Calculated properties

orthorhombic MoPtCo (Cmmm, orthorhombic) by DFT (PBEsol) -> volume 13 Å³ per atom
trigonal ScGaN2 (P-3m1, trigonal) by MACE-MPA-0 (machine-learned potential) -> volume 11 Å³ per atom
rhombohedral Al4B3P3As4 (R3m, rhombohedral), under uniaxial strain of +0.75% in the [0001] direction by DFT (PBEsol) -> volume 18 Å³ per atom
rhombohedral Ag3SeO3F3 (R3, rhombohedral) by AM05 -> volume 14 Å³ per atom